Calculated properties

* Ti3Ir2SnO [Fd-3m], (100) surface: r²SCAN work function Φ 3.32 eV
* LaGa6 [Cmcm]: r²SCAN volume per atom 20.4 Å3/atom
* SiC [Cmc2_1]: r²SCAN calculated bandgap 2.83 eV; vs observed: SiC (4H): band gap = 3.2 eV (approximate value)
* Sc2AuB3 [P-3m1]: r²SCAN bulk modulus K 157 GPa